Within r²SCAN+rVV10, a freestanding (-101)-oriented monoclinic Hf0.5Zr0.5O2 (P21/c) thin film with a thickness of 7 cation layers (Hf and Zr in alternate planes, bare) (remark: not checked against measurements) is found to have an interlayer spacing between cation layers 1 and 2 (numbered from the surface, averaged over both faces) of 1.734 Å, an interlayer spacing between cation layers 2 and 3 (numbered from the surface, averaged over both faces) of 1.837 Å and an interlayer spacing between cation layers 3 and 4 (numbered from the surface, averaged over both faces) of 1.970 Å.
a free-standing (011) film of 8 cation layers cut from polar orthorhombic (Pca21) ZrO2 (polar axis c, at -1.5% biaxial strain, bare, faces named by its polarization as cut) was studied in r²SCAN+rVV10 (remark: not checked against measurements; the film left that phase as it relaxed, and what it became depends on the search), where its distance between cation planes 1 and 2, counting from the positively polarised side equals 1.186 Å, its distance between cation planes 2 and 3, counting from the positively polarised side equals 2.499 Å, its distance between cation planes 3 and 4, counting from the positively polarised side equals 1.338 Å, its distance between cation planes 4 and 5, counting from the positively polarised side equals 2.393 Å, its distance between cation planes 5 and 6, counting from the positively polarised side equals 1.337 Å and its distance between cation planes 6 and 7, counting from the positively polarised side equals 2.500 Å.
a nonpolar o-phase (Pbcn) HfO2 (111) film with 5 layers of metal ions and vacuum on both sides (indexed on a 4.9 × 5.7 × 5.2 Å cell, with 1 HF taken up on each face per 48 Å² cell) was studied in r²SCAN+rVV10 (remark: not checked against measurements), where its interlayer spacing between cation layers 1 and 2 (numbered from the surface, averaged over both faces) equals 3.024 Å and its interlayer spacing between cation layers 2 and 3 (numbered from the surface, averaged over both faces) equals 3.030 Å.